## SiO<sub>2</sub>, O recoil, α-quartz structure, PKA coordinated by 2 Si, 180-atom supercell, T = 0 K, recoil directed toward a bonded neighbor ~3° off that bond axis, 3° from the direction to a bonded atom and 71° from the c axis, impact parameter 0.1 Å to the Si atom 1.6 Å ahead, single trajectory at a PKA energy of 51.4 eV
r2SCAN molecular dynamics results
number of vacant O sites left: 1
number of vacant Si sites left: 1
number of atoms left out of place (interstitial, shifted or on another element's site): 16
number of atoms that took a like atom's site: 0.00
final distance of the struck atom from its site: 3.9 Å